Calculated properties

At the DSH level, C<sub>6</sub>H<sub>12</sub>N<sub>2</sub>PdS<sub>4</sub> [P-1] shows a calculated energy band gap of 4.90 eV.
According to r²SCAN, V<sub>4</sub>Ti<sub>3</sub>Nb<sub>2</sub> [P-3m1] has a density of states within about 0.2 eV of the Fermi energy of 1.229 states/eV per atom, a modulus of rigidity (Hill average) of 46.77 GPa, an E<sub>VRH</sub> of 127.2 GPa, an elastic tensor component C<sub>11</sub> of 224.8 GPa, an elastic tensor component C<sub>12</sub> of 93.37 GPa and an elastic tensor component C<sub>13</sub> of 129.9 GPa.
At the PET-OMat-S (machine-learned potential) level, GaAu<sub>2</sub>CoSc<sub>4</sub> [R-3m] shows a frequency of the lowest Γ-point optical mode (negative values denote imaginary frequencies) of 40.24 cm^-1.
At the mBEEF level, Ti<sub>5</sub>B<sub>6</sub> [Cmmm] (remark: doubtful: it includes the strain energy of another functional's geometry) shows a ΔH<sub>f</sub> of -0.89 eV/atom.
According to LDA, Ga<sub>2</sub>Co<sub>4</sub>TaMg [P4/mmm] has a density of states within about 0.2 eV of the Fermi energy of 0.763 states/eV per atom, a spin polarization P close to the Fermi level of 23.66 % and a highest spin magnetic moment among all atomic sites of 0.198 Bohr magnetons.
At the r²SCAN level, MgScBi [P4/nmm] shows an atomic volume of 25.5 Å3/atom.
At the HSE06 level, TlAg<sub>8</sub> [I4/mmm] shows an atomic volume of 18.5 Å3/atom.
According to rev-vdW-DF2, TlHO [P-1] (at the lattice parameters of InHO) has an average nearest-neighbour interatomic distance of 1.722 angstrom and an average distance from the Tl site to its 3 nearest neighbors of 2.205 angstrom.